At the PBEsol level, diffusion of the Ir self-interstitial along the coincidence interface of IrAl(110) with O-terminated α-quartz SiO2(0001) (matched at 10:6 surface cells, rotated by 0°, SiO2 strained by 1.4% and -0.6%) (remark: the same calculation in r2SCAN missed its lab check; an idealized interface; metastable, as the host can rebuild around the defect) shows a segregation energy relative to the same defect in bulk IrAl (negative = favourable) of -6.46 eV.